Simulation summary

According to DFT (PBEsol), HfZrSiGeO8 in I-4m2 has a bulk modulus K of 216 GPa.

At the PET-MAD-S 1.6 (machine-learned potential) level, cesium scandium bismuth telluride (Cs$_{2}$ScBiTe$_{4}$) in P2/m, No. 10 shows a bulk modulus K of 28 GPa.

According to PET-OMat-S (machine-learned potential), barium platinum zinc germanide (BaPtZn$_{2}$Ge) in I4mm, No. 107 has a bulk modulus K of 61 GPa.

According to r2SCAN meta-GGA, the V-Mo compound V$_{3}$Mo in Fm$\bar{3}$m, No. 225 has a bulk modulus K of 213 GPa.